{"compound": "hexagonal TiHfN₂", "space_group": "P6̄m2, no. 187", "system": "W_Ti defect, sublattice concentration 1/9", "method": "PET-MAD-S 1.6 (machine-learned potential)", "substitution energy E_sub [eV]": 2.93}
{"compound": "monoclinic SnGe₉", "space_group": "Cm, no. 8", "system": "Si_Ge defect (site 8 of 9), sublattice concentration 1/27", "method": "PBEsol", "substitution energy E_sub [eV]": 0.09}
{"compound": "monoclinic Ga₂PAs", "space_group": "C2, no. 5", "system": "Ge_P defect (site 3 of 3), sublattice concentration 1/9", "method": "r²SCAN", "remark": "doubtful: it includes the strain energy of another functional's geometry", "substitution energy E_sub [eV]": 1.61}
{"compound": "HfZrNbTe6", "system": "Br substituting for Te (next to 1 Hf and 2 Zr) in a sheet, 1 in 18", "method": "PET-OMat-S (machine-learned potential)", "substitution energy E_sub [eV]": -0.91}
{"compound": "trigonal Nb₂HfCN₂", "space_group": "P3̄m1, no. 164", "system": "Zr_Hf defect, sublattice concentration 1/4", "method": "PET-OMat-S (machine-learned potential)", "substitution energy E_sub [eV]": 0.10}
{"compound": "tetragonal RuLaSi", "space_group": "P4/nmm, no. 129", "system": "Cu_Ru defect, sublattice concentration 1/8", "method": "SCAN", "remark": "doubtful: it includes the strain energy of another functional's geometry", "substitution energy E_sub [eV]": 1.20}
{"compound": "pyrite-type osmium diselenide", "system": "S_Se defect, sublattice concentration 1/16", "method": "MACE-MPA-0 (machine-learned potential)", "substitution energy E_sub [eV]": -0.14}
{"compound": "tetragonal NaLi₄F₅", "space_group": "I4/mmm, no. 139", "system": "Cd_Li defect (site 1 of 2), sublattice concentration 1/20", "method": "PBE+D3(BJ)", "remark": "doubtful: it includes the strain energy of another functional's geometry", "substitution energy E_sub [eV]": 5.65}
{"compound": "rhombohedral LaBa₂SbO₆", "space_group": "R3̄, no. 148", "system": "Mg_La defect, sublattice concentration 1/4", "method": "BLYP", "remark": "doubtful: it includes the strain energy of another functional's geometry", "substitution energy E_sub [eV]": 4.32}
{"compound": "trigonal Ga₂AsSb", "space_group": "P3m1, no. 156", "system": "S_As defect (site 3 of 3), sublattice concentration 1/9", "method": "RPBE", "remark": "doubtful: it includes the strain energy of another functional's geometry", "substitution energy E_sub [eV]": 0.04}
{"compound": "In5AlP6", "space_group": "Pm", "system": "Cd substituting for In (site 2 of 5), 1 in 10", "method": "r²SCAN", "remark": "doubtful: it includes the strain energy of another functional's geometry", "substitution energy E_sub [eV]": 1.20}
{"compound": "tetragonal Ag₂Y", "space_group": "I4/mmm, no. 139", "system": "Ta_Y defect, sublattice concentration 1/9", "method": "LDA", "substitution energy E_sub [eV]": 2.62}